{"formula": "CdCuZn2", "sg": "P4/mmm", "xc": "SCAN", "remark": "doubtful", "⟨vF⟩ [10⁵ m/s]": 13.84}
{"formula": "Sr2OsGa", "sg": "R3m", "xc": "GGA-PBEsol", "remark": "doubtful", "⟨vF⟩ [10⁵ m/s]": 3.278}